Calculated properties

| formula | system | method | result |
|---|---|---|---|
| first transition state in the aqueous oxidation of the Si-C bond of Si(OH)2F-CH2SiH3 (a cluster model of SiC or SiCO) by H2O2 with F⁻ | 3 further explicit waters, etchant at 1 mol/L, its parts already together, multistep oxidation; at this point: Si-O forms and H transfer | ωB97M-V/SMD//B3LYP-D4 | Wiberg index of the scissile Si–C bond to the leaving group 0.77; IAO partial charge of the central Si 1.85 e; leaving-carbon IAO charge -1.13 e; Wiberg bond index of the forming Si–O bond 0.22 |
| the third transition state in the aqueous cleavage of the Si-C bond of SiF3-CF3 (a cluster model of a low-k film, as made or after a plasma) by HF2⁻ | 3 further explicit waters, etchant at 1 mol/L, associative path; at this point: Si-C breaks and 2 H transfers | ωB97M-V/SMD//B3LYP-D4 | Wiberg index of the scissile Si–C bond to the leaving group 0.15; IAO partial charge of the central Si 2.03 e; leaving-carbon IAO charge 0.39 e |
| first transition state in the aqueous cleavage of the Si-C bond of Si(OH)3-C6H5 (a cluster model of a low-k film, as made or after a plasma) by HF | 3 further explicit waters, etchant at 1 mol/L, direct path with no adduct; at this point: H transfer | ωB97M-V/SMD//B3LYP-D4 | Wiberg index of the scissile Si–C bond to the leaving group 0.53; IAO partial charge of the central Si 1.88 e; leaving-carbon IAO charge -0.55 e |